DFT results

* fcc Rh Σ11 (113)[1-10] symmetric tilt GB with C at the boundary, interstitial, 8.35 solute atoms per nm²: r2SCAN meta-GGA shortest carbon-rhodium distance 2.05 Å, Bader charge q<sub>B</sub> of the C impurity -0.54 e, additional expansion perpendicular to the boundary plane vs. the clean boundary 0.40 Å